First-principles data

- single Cu adatom at an Al-substituted B-type step of Cu(111), with every second edge atom replaced by Al: r2SCAN+rVV10 (remark: this method missed its lab check on barriers; the added element's arrangement is assumed) Ed on the upper terrace (hop mechanism) 0.066 eV, diffusion barrier for hopping along the lower step edge 0.381 eV, downhill hopping barrier across the step, from the upper edge 0.482 eV, Schwoebel barrier for hopping over the step edge (descent saddle less terrace saddle) 0.411 eV, push-out barrier for step descent, from the upper edge 0.102 eV, Schwoebel barrier for exchange at the step edge (descent saddle less terrace saddle) 0.030 eV
- a single Ru adatom at an A step (with a square microfacet), with Mg in every third site of its edge, of Ru(0001): r2SCAN+rVV10 (remark: this method missed its lab check on barriers; the adatom is metastable, as it's lower once it enters or rearranges the surface; the program warned about an electronic state; the slab's magnetism may be an artefact; the added element's arrangement is assumed) Ed on the upper terrace (hop mechanism) 0.669 eV, Schwoebel barrier for hopping over the step edge (descent saddle less terrace saddle) 0.472 eV, Schwoebel barrier for exchange at the step edge (descent saddle less terrace saddle) 0.063 eV
- single Rh adatom at an Co-substituted B-type step of Rh(111), with every second edge atom replaced by Co: RPBE (remark: the same calculation in r2SCAN+rVV10 missed its lab check on barriers; the added element's arrangement is assumed) Ed on the upper terrace (hop mechanism) 0.174 eV, diffusion barrier for hopping along the lower step edge 0.549 eV, downhill hopping barrier across the step, from the upper edge 0.470 eV, Schwoebel barrier for hopping over the step edge (descent saddle less terrace saddle) 0.164 eV, push-out barrier for step descent, from the upper edge 0.165 eV, Schwoebel barrier for exchange at the step edge (descent saddle less terrace saddle) -0.141 eV
- single Ir adatom at an Sb-substituted B-type step of Ir(111), with every second edge atom replaced by Sb: RPBE (remark: the same calculation in r2SCAN+rVV10 missed its lab check on barriers; the adatom is metastable, as it's lower once it enters or rearranges the surface; the added element's arrangement is assumed) Ed on the upper terrace (hop mechanism) 0.321 eV, diffusion barrier for hopping along the lower step edge 0.741 eV, downhill hopping barrier across the step, from the upper edge 0.954 eV, Schwoebel barrier for hopping over the step edge (descent saddle less terrace saddle) 0.590 eV, push-out barrier for step descent, from the upper edge 0.532 eV, Schwoebel barrier for exchange at the step edge (descent saddle less terrace saddle) 0.167 eV